Calculated properties

We ran MEAM (force field) on Fe2Co3Ni3 [P4mm] (-2.25% uniaxial strain along [110], other dimensions held) and found that its strain energy is 6.581 meV atom⁻¹ and its uniaxial stress σ (positive in tension) is -8.651 GPa. We ran GFN1-xTB (tight binding) on TiMoS2Se2 [P3m1] (+4.5% biaxial strain in the (0001) plane) (remark: doubtful: it relaxed to a cell whose proportions differ from the given one's by over 8%) and found that its density of states within about 0.2 eV of the Fermi energy is 0.291 states/eV per atom, its strain energy is 33.98 meV atom⁻¹ and its mean in-plane stress (negative in compression) is 5.894 GPa. When Ba2BiNbO6 [Pmm2] is calculated with MACE-MPA-0 (machine-learned potential), the ΔHf is -2.51 eV per atom. When SnSi5C6 [R3] (-2.25% uniaxial strain along [1-100]) is calculated with PET-OMat-S (machine-learned potential), the strain energy is 7.369 meV atom⁻¹ and the uniaxial stress σ (positive in tension) is -9.398 GPa.